{"compound": "MoSn2", "space_group": "P6222", "method": "r2SCAN meta-GGA", "bulk modulus K [GPa]": 126}
{"compound": "C49 Si₂Zr", "system": "(0 2 1) surface plane", "method": "r2SCAN meta-GGA", "ΔE_H* (r2SCAN) [eV]": -0.63, "ΔE_N* (r2SCAN) [eV]": -1.20, "hydrogen adsorption energy minus nitrogen adsorption energy with the r2SCAN meta-GGA functional [eV]": 0.57}
{"compound": "La₄Pb₆S₂₂Sr₂V₅", "space_group": "#2", "method": "r2SCAN+rVV10", "volume per atom [A^3/atom]": 22.7}
{"compound": "O₁₂Rb₄Si₅", "space_group": "#81", "method": "r2SCAN+rVV10", "modulus of rigidity [GPa]": 18, "tensile modulus [GPa]": 35}
{"compound": "Sn(CO3)2", "space_group": "P21/c", "method": "the RPA on the rivals' mixture (on r2SCAN's orbitals)", "energy above the mixture of competing phases (RPA) [meV/atom]": 81}
{"compound": "Al₁₁Cu₂Pd₂₄TaZn₁₀", "space_group": "#164", "method": "r2SCAN meta-GGA", "crystallographic density D_x [g/cc]": 9.35, "density of states at the Fermi energy [per eV per atom]": 0.33}
{"compound": "Pr3Fe2Sb6", "space_group": "P2/c", "method": "r2SCAN meta-GGA", "volume per atom [A^3/atom]": 26.7}
{"compound": "Al₃CuLa", "space_group": "#11", "system": "(0 0 1) surface plane", "method": "r2SCAN meta-GGA", "surface energy σ [J m-2]": 0.51}
{"compound": "GaMg₉Se₁₂Zn₂", "space_group": "#8", "method": "r2SCAN meta-GGA", "remark": "or more", "maximum eigenvalue of the hole effective-mass tensor [m_e]": 50}
{"compound": "Cu₂Ga₃Hf₂", "space_group": "#63", "system": "(0 0 1) surface plane", "method": "r2SCAN meta-GGA", "workfunction [eV]": 4.53}
{"compound": "YNiO3", "space_group": "Pnma", "method": "r2SCAN meta-GGA", "bulk modulus K [GPa]": 198}
{"compound": "Mg2SeS3", "space_group": "P21", "system": "(001) surface", "method": "r2SCAN+rVV10", "surface energy σ [J m-2]": 0.55}
{"compound": "Co₃Ga₄Ir₂Zn₂", "space_group": "#164", "method": "GGA-PBEsol", "modulus of rigidity [GPa]": 47, "tensile modulus [GPa]": 129}
{"compound": "claudetite II (As2O3)", "space_group": "P21/c", "method": "r2SCAN, of the electrons alone, at long wavelengths", "index of refraction": 1.890, "double refraction": 0.124, "measured": "refractive index = 1.92 (claudetite, at 589 nm, anisotropic crystal), size of the birefringence = 0.14 (claudetite, greatest minus least index)"}
{"compound": "AlMoO₄", "space_group": "#12", "method": "r2SCAN meta-GGA", "crystallographic density D_x [g/cc]": 5.26, "decomposition energy ΔE_d (compound minus competing phases) [meV/atom]": 1, "cohesive energy of the solid [eV atom⁻¹]": 6.04}
{"compound": "Ba₂Se₄V", "space_group": "#11", "system": "(1 0 1̄) surface plane, slab: large", "method": "the study of adsorption in HSE06+D4 (starting from r2SCAN+rVV10's structures)", "H* adsorption energy ΔE_ads (hybrid DFT, HSE06+D4) [eV]": 0.21}
{"compound": "GeSi11C12", "space_group": "P3m1", "method": "r2SCAN+rVV10", "bulk modulus K [GPa]": 226}
{"compound": "ZrPt5Al", "space_group": "C2/m", "system": "(711) surface", "method": "r2SCAN meta-GGA", "surface energy σ [J m-2]": 1.85}
{"compound": "ordered Hg₀.₅Cd₀.₅Te", "space_group": "#122", "method": "r2SCAN+rVV10", "bulk modulus K [GPa]": 43}
{"compound": "AlAsLi", "space_group": "#164", "method": "r2SCAN meta-GGA", "formation energy per atom [eV atom⁻¹]": -0.60}
{"compound": "CaGe₃₈Se₃₂TcTe₈", "space_group": "#1", "method": "r2SCAN meta-GGA", "magnetization M [μ_B/atom]": 0.00}
{"compound": "Co₁₂Cu₂Fe₁₅Ga₃", "space_group": "#123", "method": "r2SCAN meta-GGA", "magnetization M [μ_B/atom]": 1.94}
{"compound": "S₂Sn", "space_group": "#72", "method": "r2SCAN+rVV10", "crystallographic density D_x [g/cc]": 3.49, "decomposition energy ΔE_d (compound minus competing phases) [meV/atom]": 157, "cohesive energy of the solid [eV atom⁻¹]": 3.57, "measured": "S2Sn (P-3m1): density = 4.5 g/cm³ (288 to 298 K), cohesive energy = 3.49 eV per atom (heats of formation)"}
{"compound": "Ac₃GeNaTe₃", "space_group": "#214", "method": "r2SCAN+rVV10", "modulus of rigidity [GPa]": 25, "tensile modulus [GPa]": 63}
{"compound": "Ba24LaO25", "space_group": "R-3m", "system": "(50-52) surface", "method": "r2SCAN meta-GGA", "ΔE_H* (r2SCAN) [eV]": 0.41}
{"compound": "Co₂Ga₂Sc₃Zr", "space_group": "#224", "method": "r2SCAN meta-GGA", "maximum local magnetic moment [μ_B]": 1.74, "saturation magnetisation μ_0M_s [T]": 0.18, "magnitude of the spin polarization at the Fermi level [%]": 19, "magnetic energy difference ΔE = E_other − E_FM (lowest-energy other order) [meV per magnetic atom]": 32}
{"compound": "Bi₃Br₇S", "space_group": "#156", "method": "the RPA on parting layers (on PBEsol's orbitals, with r2SCAN+D4's spacing and relaxation)", "exfoliation energy in the random phase approximation [meV Å⁻²]": 10.1}
{"compound": "Gd₃La", "space_group": "#194", "method": "r2SCAN+rVV10", "magnetization M [μ_B/atom]": 6.13}
{"compound": "S₆SiW₂", "space_group": "#3", "method": "G0W0 from r2SCAN (with r2SCAN's spin-orbit coupling added)", "calculated min. direct gap (G0W0, incl. SOC) [eV]": 2.14, "calculated energy difference between the lowest direct and fundamental quasiparticle gaps (G₀W₀ including spin–orbit coupling) [eV]": 0.00}
{"compound": "BaN₄ScZr₂", "space_group": "#166", "method": "r2SCAN meta-GGA", "area-averaged γ of the equilibrium crystal shape (ECS) [J m-2]": 0.94, "surface area fraction of the dominant form on the equilibrium crystal shape [%]": 55, "equilibrium crystal shape (ECS) flatness": 1.62, "equilibrium crystal shape (ECS) elongation": 1, "sphericity of the Wulff shape": 0.83, "formation energy of a 5 nm nanoparticle [eV atom⁻¹]": -1.637}
{"compound": "GaGe₂Ni₆Sb", "space_group": "#26", "method": "r2SCAN meta-GGA", "decomposition energy ΔE_d (compound minus competing phases) [meV/atom]": 26, "density of states at the Fermi energy [per eV per atom]": 0.56}
{"compound": "CoGeY", "space_group": "#129", "method": "r2SCAN meta-GGA", "magnetization M [μ_B/atom]": 0.00}